First-principles data

## Nb6CoAl (space group Pm-3)
r2SCAN results
magnetization: 0.093 T
Fermi-level spin polarization: 34 %

## Hf<sub>2</sub>Sc<sub>6</sub>Y (space group P-6m2, #187)
r2SCAN results
magnetization: 0.036 T
Fermi-level spin polarization: 4 %

## Rh<sub>5</sub>Cr (space group Cmmm, #65)
r2SCAN results
magnetization: 0.13 T
Fermi-level spin polarization: 25 %

## Ru<sub>2</sub>MgO<sub>6</sub> (space group P321, #150)
r2SCAN results
magnetization: 0.001 T
Fermi-level spin polarization: -32 %

## Rb<sub>7</sub>GdFe<sub>6</sub>O<sub>34</sub>P<sub>8</sub> (space group P-1, #2)
r2SCAN+U results
magnetization: 0.098 T

## InSr<sub>4</sub>P (space group P4/mmm, #123)
r2SCAN results
magnetization: 0.001 T
Fermi-level spin polarization: 74 %

## Pt<sub>4</sub>Pd<sub>7</sub>Ru (space group P-3m1, #164)
r2SCAN results
magnetization: 0.14 T
Fermi-level spin polarization: -28 %

## PuCaSr<sub>2</sub>O<sub>6</sub> (space group P2<sub>1</sub>/c, #14)
r2SCAN+U results
magnetization: 0.16 T

## PuNpCsO<sub>6</sub> (space group C2/m, #12)
r2SCAN results
magnetization: 0.20 T

## BiPt<sub>9</sub>Mn<sub>2</sub> (space group P4/mmm, #123)
r2SCAN results
magnetization: 0.62 T
Fermi-level spin polarization: 15 %

## PuPb<sub>3</sub>Cs<sub>4</sub>Br<sub>12</sub> (space group C2/m, #12)
r2SCAN+U results
magnetization: 0.085 T
Fermi-level spin polarization: 63 %

## CeSc3(BO3)4 (space group R32)
r2SCAN+U results
magnetization: 0.053 T

## SnNp<sub>3</sub>Na<sub>3</sub>S<sub>8</sub> (space group R-3m, #166)
r2SCAN results
magnetization: 0.36 T
Fermi-level spin polarization: 73 %

## Cr<sub>4</sub>LaSe<sub>8</sub> (space group R-3m, #166)
r2SCAN results
magnetization: 0.40 T
Fermi-level spin polarization: 86 %

## YVF7 (space group P21/c)
r2SCAN+U results
magnetization: 0.095 T

## ZrInBa<sub>2</sub>O<sub>6</sub> (space group Fm-3m, #225)
r2SCAN results
magnetization: 0.077 T
Fermi-level spin polarization: -99 %

## Ni<sub>6</sub>Ba<sub>8</sub>N<sub>7</sub> (space group C2/c, #15)
r2SCAN results
magnetization: 0.026 T

## La5Al9 (space group R-3m)
r2SCAN results
magnetization: 0.023 T
Fermi-level spin polarization: -14 %

## VTaSi (space group P-62m, #189)
r2SCAN results
magnetization: 0.33 T
Fermi-level spin polarization: -24 %

## GaSrF<sub>6</sub> (space group R-3m, #166)
r2SCAN results
magnetization: 0.12 T
Fermi-level spin polarization: -100 %

## ReLaBa<sub>2</sub>O<sub>6</sub> (space group Fm-3m, #225)
r2SCAN results
magnetization: 0.15 T
Fermi-level spin polarization: 100 %

## Ni<sub>4</sub>V<sub>3</sub>As<sub>4</sub> (space group Pm, #6)
r2SCAN results
magnetization: 0.12 T
Fermi-level spin polarization: 6 %

## AmCl<sub>3</sub> (space group P6<sub>3</sub>/m, #176)
r2SCAN results
magnetization: 0.69 T

## Ir<sub>2</sub>Sr<sub>2</sub>O<sub>7</sub> (space group Imma, #74)
r2SCAN results
magnetization: 0.086 T
Fermi-level spin polarization: -57 %